First-principles data

formula	system	theory	remark	E<sub>B</sub>(Si 2p3/2) (E<sub>F</sub> = 0, calibrated to one experimental line) [eV]
clean Ta(110) surface	Si atom (in C4H12NSi; bonded to N and 2 C, and to 3 Ta of the surface) of reacted SiMe2(NMe2)2 (split into C4H12NSi (on Ta), C2H5N (on Ta) and H (on Ta)), coverage 0.81 per nm²	RPBE ΔSCF on r2SCAN+rVV10 geometries	its lab check passed, but had no case like this; other products may be lower	100.21